{"compound": "tetragonal Pt2CuAl", "space_group": "P4/mmm, no. 123", "system": "Zn_Al, 1/8 substitution", "method": "HISS", "average DOS within approximately ±0.4 eV of the Fermi level [states/eV per atom]": 0.173}
{"compound": "tetragonal FeCo2PdNi4", "space_group": "P-4m2, no. 115", "method": "r2SCAN", "average DOS within approximately ±0.4 eV of the Fermi level [states/eV per atom]": 0.776, "spin polarization near EF [%]": -64.85, "largest local magnetic moment (spin contribution) [μ_B]": 3.050}